DFT results

crystal; symmetry; method; principal EFG component V_zz at the Cr site [×10²¹ V/m²]; chromium electric field gradient (EFG) asymmetry parameter; Cr quadrupolar coupling magnitude [MHz]; frequency of the uppermost Cr NQR line [MHz]
orthorhombic Sc2CrB6; Pbam; r2SCAN; -2.91; 0.64; 10.5; 5.62